DFT results

rhombohedral RbLi2InCl6 [R-3, No. 148]
functional: r2SCAN+rVV10
in-plane (ab) hole effective mass: 1.6 mₑ

rhombohedral Cu2MgCr4S8 [R-3m, No. 166]
functional: r2SCAN
in-plane (ab) hole effective mass: 3.3 mₑ
c-axis hole effective mass: 1.7 mₑ

CsICl2 [R-3m]
functional: r2SCAN+rVV10
in-plane (ab) hole effective mass: 6.4 mₑ
c-axis hole effective mass: 1.7 mₑ

triclinic Sb6O5F8 [P1, No. 1]
functional: r2SCAN+rVV10
m*h,a: 0.59 mₑ
hole effective mass at 3° from the b axis: 5.1 mₑ

monoclinic Mg2Ni3O8 [C2/m, No. 12]
functional: r2SCAN+U
effective mass of holes along c*: 6.7 mₑ
m*h,a: 8.9 mₑ
effective mass of holes in the b direction: 11 mₑ

tetragonal cuprous aluminum tetrachloride [P-42c, No. 112]
functional: r2SCAN
in-plane (ab) hole effective mass: 14 mₑ
c-axis hole effective mass: 8.0 mₑ

orthorhombic La3TaO7 [Cmmm, No. 65]
functional: r2SCAN
c-axis hole effective mass: 1.2 mₑ
m*h,a: 2.3 mₑ
effective mass of holes in the b direction: 3.6 mₑ

layered perovskite Rb2NiF4
functional: r2SCAN+U
in-plane (ab) hole effective mass: 20 mₑ

Sr2HCl2F [P-4m2]
functional: r2SCAN
in-plane (ab) hole effective mass: 4.8 mₑ
c-axis hole effective mass: 3.1 mₑ

triclinic K2PuCl6 [P-1, No. 2]
functional: r2SCAN+rVV10
hole mass 19° off the ab-plane normal: 3.2 mₑ
hole band mass in a direction inclined at 2° to [100]: 12 mₑ

HfSnO3 [R-3]
functional: r2SCAN+rVV10
in-plane (ab) hole effective mass: 0.51 mₑ
c-axis hole effective mass: 0.75 mₑ

Ba2LaBiO6 [R-3]
functional: r2SCAN
in-plane (ab) hole effective mass: 3.6 mₑ
c-axis hole effective mass: 3.9 mₑ

triclinic C6H9BrN2O6P2 [P-1, No. 2]
functional: r2SCAN+rVV10
hole effective mass mh* at 15° to the [011] axis: 3.1 mₑ
hole mass 19° off the bc-plane normal: 16 mₑ
hole effective mass mh* at 9° to the [11−1] axis: 35 mₑ

trigonal ordered Rb0.5K0.5SnSb [P3m1, No. 156]
functional: r2SCAN+rVV10
in-plane (ab) hole effective mass: 1.1 mₑ
c-axis hole effective mass: 0.14 mₑ

monoclinic RbUS4 [C2/c, No. 15]
functional: r2SCAN+rVV10
hole effective mass mh* at 2° to the [101] axis: 5.0 mₑ
hole effective mass mh* at 21° to the [10−1] axis: 17 mₑ

monoclinic NpSbBr6 [C2, No. 5]
functional: r2SCAN+rVV10
c-axis hole effective mass: 30 mₑ

monoclinic Tl2Pb2US6 [C2/m, No. 12]
functional: r2SCAN+rVV10
effective mass of holes in the b direction: 0.82 mₑ
hole effective mass mh* at 11° to the [10−1] axis: 1.8 mₑ
hole effective mass mh* at 9° to the [101] axis: 6.1 mₑ

trigonal CsRb2Sb2Cl9 [P-3m1, No. 164]
functional: r2SCAN+rVV10
in-plane (ab) hole effective mass: 1.4 mₑ
c-axis hole effective mass: 0.44 mₑ

hexagonal NaCaHoH6 [P-6, No. 174]
functional: r2SCAN
in-plane (ab) hole effective mass: 2.0 mₑ
c-axis hole effective mass: 1.4 mₑ

monoclinic Cs5BrF4 [C2/m, No. 12]
functional: r2SCAN+rVV10
effective mass of holes in the b direction: 1.0 mₑ

trigonal ordered Ba1.5Ca0.5PN3 [P-3m1, No. 164]
functional: r2SCAN
in-plane (ab) hole effective mass: 0.69 mₑ
c-axis hole effective mass: 13 mₑ

SrAg2F11 [I4/mcm]
functional: r2SCAN
in-plane (ab) hole effective mass: 1.1 mₑ

tetragonal ordered BaZr0.125Ti0.875O3 [I4mm, No. 107]
functional: r2SCAN
in-plane (ab) hole effective mass: 1.2 mₑ

PdTcI6 [C2/m]
functional: r2SCAN+rVV10
hole effective mass mh* at 6° to the [101] axis: 0.55 mₑ
hole effective mass mh* at 5° to the [10−1] axis: 6.2 mₑ
effective mass of holes in the b direction: 12 mₑ

monoclinic La2NiSnO6 [P21/c, No. 14]
functional: r2SCAN+U
hole mass 3° off the ab-plane normal: 1.1 mₑ
effective mass of holes in the b direction: 1.6 mₑ
hole band mass in a direction inclined at 3° to [100]: 1.7 mₑ

orthorhombic KNi(SO4)F [Pna21, No. 33]
functional: r2SCAN+U
m*h,a: 3.2 mₑ
c-axis hole effective mass: 7.5 mₑ
effective mass of holes in the b direction: 16 mₑ

monoclinic C4H6O4Zn [P21/c, No. 14]
functional: r2SCAN+rVV10
c-axis hole effective mass: 1.8 mₑ
effective mass of holes in the b direction: 26 mₑ

tetragonal LiYCr2O8 [I-4m2, No. 119]
functional: r2SCAN
in-plane (ab) hole effective mass: 3.9 mₑ
c-axis hole effective mass: 9.1 mₑ

monoclinic C2H6BaN8O4 [C2/c, No. 15]
functional: r2SCAN+rVV10
effective mass of holes in the b direction: 3.4 mₑ
hole band mass in a direction inclined at 3° to [100]: 5.1 mₑ
hole mass 3° off the ab-plane normal: 26 mₑ

La2AgP2O [C2/m]
functional: r2SCAN
effective mass of holes in the b direction: 0.28 mₑ
hole mass 12° off the ab-plane normal: 0.58 mₑ
hole band mass in a direction inclined at 12° to [100]: 4.8 mₑ

orthorhombic C3H7NS [P212121, No. 19]
functional: r2SCAN+rVV10
c-axis hole effective mass: 3.1 mₑ
m*h,a: 5.4 mₑ
effective mass of holes in the b direction: 24 mₑ

rhombohedral nickel orthotellurate [R-3, No. 148]
functional: r2SCAN+U
in-plane (ab) hole effective mass: 9.2 mₑ
c-axis hole effective mass: 8.6 mₑ